Calculated properties

With LAK ΔSCF on r2SCAN geometries, we obtain for a Ga atom (neighbours O at 1.83, 1.83, 1.97 and 2.23 Å; H at 1.70 Å; nearest metal In at 2.94 Å; 1.7 Å from the defect) at an O vacancy holding one H (charge +1; as H on metal; the missing O was bonded to 2 In and 1 Ga; nearest metals Ga at 1.9 Å, In at 2.1 Å, In at 2.7 Å, In at 3.5 Å and In at 3.6 Å) in a-InGaZnO4 (remark: not checked against measurements; a learned potential made the glass; without the cell's charged background, about 0.2 eV higher per unit of positive charge) a gallium 2p core-level binding energy minus its mean value in the film without defects of 0.18 eV.